Computed values

* tetragonal (P42/nmc) Hf0.5Zr0.5O2 with Ce on 6.25% of the cation sites, clamped to the polar phase's (111) plane at -1% biaxial strain, in its own lowest orientation, one quasi-random Hf15Zr15Ce2O64 cell: HSE06 on r2SCAN+rVV10 geometries (remark: not checked against measurements) highest occupied state relative to that of the polar Pca2_1 film (anion alignment) -0.17 eV, CBM position referenced to the CBM of the polar Pca21 film, using anion alignment 0.06 eV
* polar orthorhombic HfO₂ (space group Pca2₁), clamped to the polar phase's (011) plane at -1% biaxial strain, in its own lowest orientation: HSE06 on r2SCAN+rVV10 geometries (remark: not checked against measurements) highest occupied state relative to that of the polar Pca2_1 film (anion alignment) 0.00 eV, CBM position referenced to the CBM of the polar Pca21 film, using anion alignment 0.00 eV
* monoclinic (P21/c) ZrO2 with Sr on 3.12% of the cation sites and compensating vacancies on 1.56% of the O sites, clamped to the polar phase's (001) plane at -2% biaxial strain, in its own lowest orientation, one quasi-random Zr31SrO63 cell: HSE06 on r2SCAN+rVV10 geometries (remark: not checked against measurements) highest occupied state relative to that of the polar Pca2_1 film (anion alignment) -0.08 eV, CBM position referenced to the CBM of the polar Pca21 film, using anion alignment 0.04 eV
* ZrO₂, tetragonal, S.G. P42/nmc, 6.25% of cation sites occupied by Ge, clamped to the polar phase's (111) plane at +2% biaxial strain, in its own lowest orientation, one quasi-random Zr30Ge2O64 cell: HSE06 on r2SCAN+rVV10 geometries (remark: not checked against measurements; the polar phase is strongly distorted; the tetragonal cell is distorted, and is tetragonal only on average) highest occupied state relative to that of the polar Pca2_1 film (anion alignment) -0.09 eV, CBM position referenced to the CBM of the polar Pca21 film, using anion alignment 0.21 eV
* tetragonal (P42/nmc) phase of Hf₀.₅Zr₀.₅O₂ doped with Y on 6.25% of cation sites, with 1.56% of the O sites vacant for charge compensation, clamped to the polar phase's (001) plane at +3% biaxial strain, in its own lowest orientation, one quasi-random Hf15Zr15Y2O63 cell: HSE06 on r2SCAN+rVV10 geometries (remark: not checked against measurements; the tetragonal cell is distorted, and is tetragonal only on average) highest occupied state relative to that of the polar Pca2_1 film (anion alignment) -0.09 eV, CBM position referenced to the CBM of the polar Pca21 film, using anion alignment 0.82 eV
* lanthanum-doped Hf₀.₅Zr₀.₅O₂ in the polar Pca2_1 phase, La on 6.25% of cation sites with compensating V_O on 1.56% of O sites, clamped to the polar phase's (001) plane at -2% biaxial strain, in its own lowest orientation, one quasi-random Hf15Zr15La2O63 cell: HSE06 on r2SCAN+rVV10 geometries (remark: not checked against measurements) highest occupied state relative to that of the polar Pca2_1 film (anion alignment) -0.06 eV, CBM position referenced to the CBM of the polar Pca21 film, using anion alignment -0.11 eV
* antipolar orthorhombic (Pbca) Hf0.5Zr0.5O2 with Ti on 6.25% of the cation sites, clamped to the polar phase's (111) plane at -2% biaxial strain, in its own lowest orientation, one quasi-random Hf15Zr15Ti2O64 cell: HSE06 on r2SCAN+rVV10 geometries (remark: not checked against measurements) highest occupied state relative to that of the polar Pca2_1 film (anion alignment) -0.12 eV, CBM position referenced to the CBM of the polar Pca21 film, using anion alignment -0.10 eV